GaTaO$_{4}$ (gallium tantalate) [C2/m, no. 12] by r2SCAN meta-GGA -> average volume per atom 12.4 Å³/atom
Al$_{5}$P$_{3}$AsSb [R3m, no. 160] by MS1 (remark: doubtful: it includes the strain energy of another functional's geometry) -> formation energy -0.58 eV atom⁻¹
SnGe$_{3}$Se$_{4}$ [Cm, no. 8] by HSE06 hybrid DFT -> computed bandgap 1.50 eV
K$_{5}$H$_{3}$F$_{2}$ [C2/m, no. 12] by r2SCAN meta-GGA (remark: doubtful) -> hole effective mass m$_{h}$* harmonically averaged over directions 1.964 m₀
CaSn$_{2}$Se$_{3}$ [Immm, no. 71] by r2SCAN meta-GGA -> longest center-to-vertex distance in the Se coordination polyhedron 3.052 Å
pyrite-type SnO2 [Pa-3], -0.5% uniaxial strain along [111] by DFT (PBEsol) -> energy relative to the unstrained structure 0.246 meV atom⁻¹, uniaxial stress (+ tensile, − compressive) -1.400 GPa
La$_{4}$Pd$_{2}$Zn$_{2}$BC [I4/mmm, no. 139] by N12-SX -> DOS within ~0.2 eV of E$_{F}$ 0.443 states/eV per atom
NaTlFe2Se4 [C2] by r2SCAN meta-GGA (remark: doubtful: it relaxed to a cell whose proportions differ from the given one's by over 8%; without LO-TO splitting) -> highest optical phonon frequency at Γ 297 cm^-1
KAg$_{2}$PO$_{4}$ [I-42m, no. 121] by DFT (PBEsol) -> lowest optical phonon frequency at Γ (imaginary shown as negative) -38.87 cm^-1, direction-averaged optical dielectric constant 3.761, isotropically averaged refractive index n(λ → ∞) 1.939
BePb3S3Se [R3m] by HSE06 hybrid DFT -> computed bandgap 0.00 eV
Cs$_{2}$TeI$_{6}$ (cesium tellurium iodide) [Fm-3m, no. 225] by OFR2 -> computed bandgap 1.32 eV [lab value: optical gap = 1.59 eV (approximate, UV-visible diffuse reflectance)]
InGa$_{3}$AlAs$_{2}$Sb$_{3}$ [Cm, no. 8] by DFT (PBEsol) -> average volume per atom 27.2 Å³/atom
Sr6STeSe4 [No. 12] by r2SCAN meta-GGA -> formation energy -2.32 eV atom⁻¹
IrNiGe$_{4}$ [P4/mmm, no. 123] by DFT (PBEsol) -> lowest optical phonon frequency at Γ (imaginary shown as negative) 99.10 cm^-1
InMnGaF6 [P312], +1.5% biaxial strain in the (0001) plane by GW (G₀W₀@r²SCAN) -> computed bandgap 6.17 eV
SnSiGe$_{2}$ [P3m1, no. 156], +3% (0001) biaxial strain, out-of-plane dimension fixed by DFT (PBEsol) -> DOS within ~0.2 eV of E$_{F}$ 0.088 states/eV per atom, energy relative to the unstrained structure 19.67 meV atom⁻¹, average in-plane normal stress (+ tensile, − compressive) 4.119 GPa
Mn$_{2}$Ru$_{4}$Al$_{3}$In$_{3}$ [I4/mmm, no. 139] by DFT (PBEsol) -> formation energy -0.13 eV atom⁻¹
PtCu3Ag2 [P-3m1] by HSE06 hybrid DFT -> compression modulus 128 GPa
B2NP [Pmn21] by PET-MAD-S 1.6+D3(BJ) (machine-learned potential) -> compression modulus 227 GPa
CdMg$_{2}$S$_{2}$Se [R3m, no. 160], pressure: 4 GPa by PET-OMat-S+D3(BJ) (machine-learned potential) (remark: without LO-TO splitting) -> highest optical phonon frequency at Γ 373 cm^-1
AlB2-type manganese diboride [P6/mmm, no. 191], under +1.12% shear between [0001] and [11-20] by r2SCAN meta-GGA -> average nearest-neighbor distance ⟨d$_{NN}$⟩ 1.920 Å, d$_{min}$(Mn–first shell) 2.289 Å, longest center-to-vertex distance in the Mn coordination polyhedron 2.311 Å
Zr$_{4}$SiGe$_{3}$ [Pm, no. 6] by DFT (PBEsol) -> DOS within ~0.4 eV of E$_{F}$ 0.308 states/eV per atom, highest Γ-point phonon frequency of the simulation cell 346.5 cm^-1, ΔH$_{mix}$ relative to ZrSi (Pnma) and ZrGe (Pnma) 3.944 meV atom⁻¹
hcp iridium [P6$_{3}$/mmc, no. 194], biaxially strained by +3.6% in the (11-20) plane by DFT (PBEsol) -> lowest optical phonon frequency at Γ (imaginary shown as negative) 103.3 cm^-1
Au$_{3}$Ag$_{2}$In [P-6m2, no. 187] by HISS -> lowest optical phonon frequency at Γ (imaginary shown as negative) 33.99 cm^-1
YRhSe [F-43m, no. 216] by rSCAN -> computed bandgap 0.00 eV
NbTa$_{2}$W$_{3}$ [P2/m, no. 10] by r2SCAN meta-GGA -> formation energy -0.05 eV atom⁻¹
La$_{6}$P$_{4}$TeSe [C2/m, no. 12] by HSE06 hybrid DFT -> computed bandgap 0.00 eV
Ba$_{2}$SrAs$_{2}$ [P-3m1, no. 164], biaxially strained by -1.5% in the (0001) plane by DFT (PBEsol) (remark: without LO-TO splitting) -> highest optical phonon frequency at Γ 151 cm^-1
Al$_{2}$S$_{2}$BrI [Pmm2, no. 25] by r²SCAN+D3(BJ) (remark: without LO-TO splitting) -> highest optical phonon frequency at Γ 407 cm^-1
Pb$_{4}$Br$_{4}$ICl$_{3}$ [Cm, no. 8] by rSCAN (remark: doubtful: it includes the strain energy of another functional's geometry) -> ΔH$_{mix}$ relative to PbBrI (P21/m) and PbBrCl (P21/m) 23.94 meV atom⁻¹
tetragonal platinum(II) sulfide, biaxially strained by -4.5% in the (100) plane by r2SCAN meta-GGA (remark: without LO-TO splitting) -> highest optical phonon frequency at Γ 530 cm^-1
RhIrCu$_{4}$ [P4/mmm, no. 123] by DFT (PBEsol) -> average volume per atom 12.3 Å³/atom